DFT results

When CH2NH* → CH2* + NH* on Hf/N-terminated HfN(100) is calculated with harmonic transition-state theory on rev-vdW-DF2 (remark: this method missed its lab check on barriers; the program warned about an electronic state), the log10(k_f/s⁻¹) at 200 °C is -0.3, the log10(k_f/s⁻¹) at 300 °C is 2.1, the log10(k_f/s⁻¹) at 400 °C is 3.8, the lg(k_rev/s⁻¹) at 300 °C, site-normalised, unit coverages is 5.7 and the base-10 logarithm of the reactive sticking coefficient at 300 °C is 0.0. When an O atom (bonded to 3 In and 1 Zn; 3.69 Å from the defect) at interstitial H (charge -1; as a hydroxyl; nearest metals Zn at 2.4 Å, Zn at 2.6 Å, Zn at 2.7 Å, Zn at 2.7 Å and Zn at 2.9 Å) in amorphous In-Zn mixed oxide with a molar In-to-Zn ratio of 1:1 is calculated with r²SCAN (remark: such values missed their lab check; a learned potential made the glass; it may ionize in a larger cell; metals trap two of the electrons, and in HSE06 such forms are almost never as stable as charge +1; includes a lasting rearrangement of the glass), the C_Q(¹⁷O) is 2.66 MHz and the electric-field-gradient (EFG) asymmetry η is 0.55.